Computed values

CaFeOSe in Pnma, no. 62 was studied in r2SCAN meta-GGA, where its shear elastic modulus equals 30.7 GPa, its Young's modulus (Y) equals 79.6 GPa, its negative ratio of transverse to axial strain equals 0.29, its crystal density equals 4.22 g/cc, its K equals 63.6 GPa and its AU equals 0.83. Within r2SCAN meta-GGA, YAgMo2O8 in P-1, no. 2 is found to have a shear elastic modulus of 34.3 GPa, a Young's modulus (Y) of 88.9 GPa, a negative ratio of transverse to axial strain of 0.30, a crystal density of 5.45 g/cc, a K of 58.1 GPa and an AU of 2.7.